LiYCl4 (I41/a)
functional: r2SCAN+D4
net spin moment: 0.00 μB per atom

Ni$_{3}$PS$_{4}$ (C2)
functional: DFT (r2SCAN)
net spin moment: 0.00 μB per atom

rocksalt mercury(II) telluride (Fm$\bar{3}$m)
functional: r2SCAN+rVV10
net spin moment: 0.00 μB per atom

Cl$_{2}$HNa (R$\bar{3}$m)
functional: r2SCAN+rVV10
net spin moment: 0.00 μB per atom

GaF (gallium(I) fluoride) (P4/nmm)
functional: DFT (r2SCAN)
net spin moment: 0.00 μB per atom

AuSb$_{7}$Te (P3m1)
functional: DFT (r2SCAN)
net spin moment: 0.00 μB per atom

CaHg$_{2}$ intermetallic (P6/mmm)
functional: r2SCAN+rVV10
net spin moment: 0.00 μB per atom

K2PtO (P4/mmm)
functional: hybrid DFT (HSE06)
net spin moment: 0.00 μB per atom

Cs$_{4}$WO$_{5}$ (cesium tungsten oxide) (C2)
functional: DFT (r2SCAN)
net spin moment: 0.00 μB per atom

Li$_{3}$Pb$_{2}$Cl$_{7}$ (lithium lead chloride) (C2/m)
functional: r2SCAN+rVV10
net spin moment: 0.00 μB per atom

Mg2OsH6 (R-3)
functional: r2SCAN+rVV10
net spin moment: 0.00 μB per atom

LaAlSi (lanthanum aluminum silicide) (P$\bar{6}$m2)
functional: DFT (r2SCAN)
net spin moment: 0.00 μB per atom